Calculated properties

clean α-Al2O3(0001) slab, F atom (bonded to Mo, and to Al of the surface; one of 2 alike) of intact adsorbed MoF6, 0.73 nm⁻² coverage / r²SCAN ΔSCF on r²SCAN+rVV10 geometries (remark: not checked against measurements; partly dissociated, with a bond stretched by over 18%; at best metastable, as a reacted form is lower; a bond of the surface opens) / F 1s BE shift (reference: F attached to Mo in MoF6 vapor): -2.14 eV / ΔBE_initial(F 1s) vs. F bonded to Mo in MoF6(g): -1.82 eV / screening contribution to the F 1s binding energy shift with respect to F bound to Mo in gaseous MoF6: -0.32 eV